m-hafnium(IV) oxide, silicon incorporated on the hafnium sublattice neighboring yttrium incorporated on the hafnium sublattice, charge 0, spin 1/2, about C1 symmetry, nucleus: O with 3 Hf at 2.05 to 2.13 Å, 2.72 Å from the atom with the most spin by HSE06 (remark: a lower, rearranged state exists) → principal ¹⁷O hyperfine value (smallest in size) -0.78 MHz, principal ¹⁷O hyperfine value (middle in size) -0.89 MHz, principal ¹⁷O hyperfine value (largest in size) -9.46 MHz, core-polarization part of the isotropic ¹⁷O hyperfine coupling 2.20 MHz